First-principles data

Formula	System	Method	Remark	Formation energy from the H-passivated site (charge +1) [eV]	Formation energy from the H-passivated site (charge 0) [eV]	Formation energy from the H-passivated site (charge -1) [eV]
SiO2 on (001) silicon	Si dangling bond (backed by three Si, a model of the Pb1 centre) near the interface, 0.7 Å into Si from interface 2, EF = E_VBM(Si), H2 molecule reference	HSE06	one site in one model; not checked against measurements	1.36	1.22	2.16